Computed values

InGaS2Se (Cmc21) by HSEsol -> theoretical smallest direct gap 2.557 eV